Computed values

Task: estimate the r2SCAN+U result for MgNiO$_{2}$ (P4$_{2}$/mmc).
Answer: mean free path at which the normalized cumulative κ$_{ph}$ reaches 0.5 at 300 K in r²SCAN+U BTE calculations 384.0 nm and Γ$_{4ph}$/Γ$_{total}$ of heat-carrying phonons at 300 K (r2SCAN+U, BTE) 4.3 %

Q: What does G₀W₀@r2SCAN give for InGe$_{2}$Te$_{4}$ (R$\bar{3}$m) (start: r²SCAN)?
A: The inelastic lifetime τ of 2 eV electrons in the G0W0 approximation is 13.9 fs, the electron IMFP at 2 eV (G0W0) is 5.6 nm, the τ$_{h}$ at 2 eV (G₀W₀) is 4.7 fs, the inelastic scattering length of holes at 2 eV in the G0W0 approximation is 2.7 nm and the electron IMFP at 5 eV (G0W0) is 1.4 nm.

Q: What does r²SCAN give for Mg$_{3}$IrO$_{6}$ (R$\bar{3}$)?
A: The net spin moment is 0.0 Bohr magnetons per atom.

Q: What does r²SCAN give for CdSc$_{2}$O$_{4}$ (Cmcm)?
A: The mass density is 5.38 g cm⁻³ and the crystal binding energy relative to isolated atoms is 5.98 eV per atom.

Q: What does r2SCAN+rVV10 give for beta-SrHfS$_{3}$?
A: The mass density is 5.23 g cm⁻³, the energy relative to competing phases is 12 meV/atom and the crystal binding energy relative to isolated atoms is 5.68 eV per atom.

Task: estimate the r²SCAN result for BaNd$_{2}$BeO$_{5}$ (I4/mcm).
Answer: bulk elastic modulus 146 GPa

Q: What does r²SCAN give for NbW$_{3}$ (R$\bar{3}$m)?
A: The rigidity modulus is 123 GPa and the elastic modulus (E) is 321 GPa.

Task: estimate the r²SCAN result for Zr2N (P-3m1).
Answer: rigidity modulus 72 GPa and elastic modulus (E) 189 GPa

Task: estimate the r2SCAN+U result for Cu$_{13}$Mg$_{6}$Co$_{4}$Sb$_{3}$O$_{26}$ (R3).
Answer: E$_{form}$ -1.5 eV per atom

Q: What does r²SCAN give for CaCoO3 (Pnma)?
A: The rigidity modulus is 91 GPa and the elastic modulus (E) is 236 GPa.

Q: What does r²SCAN give for GeSi (R$\bar{3}$m)?
A: The average volume per atom is 21 Å3/atom.

Task: estimate the r2SCAN+rVV10 result for Sr$_{2}$AuO$_{3}$ (Cmcm).
Answer: average volume per atom 16 Å3/atom

Q: What does r2SCAN+D4 give for HfCl (P4/nmm)?
A: The ω$_{p}$ (maximum over directions) is 4.15 eV, the product of bulk resistivity and electron mean free path is 17.5 10⁻¹⁶ Ω m², the best-axis ρλ product is 11.9 10⁻¹⁶ Ω m² and the ρ × λ (worst-case axis) is 342.4 10⁻¹⁶ Ω m².

Task: estimate the DD-RSH-CAM with spin-orbit coupling result for CsZnAuTe2 (Cmme).
Answer: calculated E$_{gap}$ 2.6 eV

Q: What does r2SCAN+U give for Ag$_{5}$CuO$_{8}$ (P$\bar{1}$)?
A: The bulk elastic modulus is 85 GPa.

Task: estimate the Boltzmann equation in r2SCAN, with K's mass set to 133 result for KVMo$_{2}$Se$_{6}$ (P$\bar{6}$2m) (temperature: 300, mass of: K, mass: 133.0).
Answer: relative coherence contribution to the lattice thermal conductivity at 300 K (BTE, r2SCAN, one element's mass changed) 3.09 %, four-phonon contribution to the total scattering rate of heat-carrying phonons at 300 K with one element's mass modified (BTE, r2SCAN) 11.9 %, phonon MFP at 50% κ$_{L}$ accumulation at 300 K from the r2SCAN BTE with the atomic mass of one element modified 26.5 nm, r2SCAN phonon thermal conductivity in the a direction at 300 K from Boltzmann transport theory with one element's mass artificially altered 7.87 W m-1 K-1, b-direction κ$_{ph}$ at 300 K from the Peierls–Boltzmann equation at the r²SCAN level, with one element assigned a different atomic mass 7.87 W m-1 K-1 and κ$_{ph}$ ∥ c (300 K, phonon BTE, DFT-r2SCAN, modified mass for one element) 0.65 W m-1 K-1